Calculated properties

1. NH₄RbCd₂F₆ (Pmn2₁, orthorhombic), fluorine vacancy: the study of a defect in DD-RSH-CAM (with r²SCAN+rVV10's lattice and size correction) anion-vacancy donor transition level below EC calculated with DD-RSH-CAM 2.12 eV, defect acceptor ionization energy EA − EV from DD-RSH-CAM 7.00 eV, distance of the deepest charge transition level from the closer band edge, calculated with DD-RSH-CAM 2.12 eV
2. EuAg₃MgIr₃(SO₄)₈ (C2/m, monoclinic): HSEsol computed band-gap energy 2.16 eV
3. perovskite CaSnO₃: HSE06 computed smallest valence-to-conduction band separation at the same k-point 4.33 eV, computed E_gap with SO coupling 4.23 eV, crystal density 5.57 g cm⁻³, energy relative to competing phases -9 meV/atom; vs measured: optical gap 4.44 eV (perovskite), density 5.572 g/cm³ (perovskite type, X-ray cell volume)
4. Ag₃Co₃TiO₈ (P2/m, monoclinic): r²SCAN+U+rVV10 crystal density 6.80 g cm⁻³